First-principles data

When SiICH₃* → SiCH₃* + I* on the Si-terminated C54-TiSi₂(111) surface is calculated with rev-vdW-DF2 (remark: this method missed its lab check), the transition-state energy relative to the adsorbed reactant is 0.32 eV. When N on the O site (N_O) in baddeleyite-type HfO₂ (O site in a shell of 3 Hf, mean radius 2.08 Å, charge states 0 and -1 with net moments of 1 μB and 0 μB respectively, the -1 state being metastable) is calculated with DD-r2SCAN + one-dimensional multiphonon theory with HSE06 coupling (remark: one charge is never the lowest (negative U); the host also self-traps holes; from an extrapolated curve; other routes probably dominate; near or past the s-wave limit, so it only shows fast capture; such values missed their lab check badly, and real capture can be far faster), the hole capture cross section by direct multiphonon emission at 300 K for the defect in charge state -1 is 5.4e-18 cm².